Formula, Symmetry, Method, Volume-normalised absorption cross-section of a small spherical particle in water over 400–700 nm [μm²/μm³], Volume-normalised absorption cross-section of a small spherical particle in water over 700–1350 nm [μm²/μm³]
BaMgNiGa₂, No. 123, r²SCAN, 14, 4.6
Mg₄Pt₇Ge₆, No. 229, r²SCAN, 13, 4.6
CuGaAl, No. 131, r²SCAN, 12, 4.7
Zr₃NiSi₂, No. 62, r²SCAN, 15, 5.0
La₂IrGa₂, No. 12, r²SCAN, 19, 5.6
MnPtCuZn, No. 216, r²SCAN, 17, 4.6
LaPdPtAl, No. 160, r²SCAN, 20, 6.0
KBa₂Bi₂O₇, No. 107, r²SCAN, 8.5, 20
LaScIr₂Al, No. 119, r²SCAN, 13, 6.9
Pt₃P₂, No. 15, r²SCAN, 13, 4.4
Ca₂Ni₂Sn, No. 71, r²SCAN, 21, 6.6
Mn₃Ga, No. 99, r²SCAN, 17, 5.3
CaLaIn₆, No. 123, r²SCAN, 15, 2.6
Zr₂Be₁₇, No. 166, r²SCAN, 14, 5.7
La₃YRh₈, No. 160, r²SCAN, 13, 3.1
Sr₂Mg₂Al₁₅, No. 166, r²SCAN, 6.8, 2.1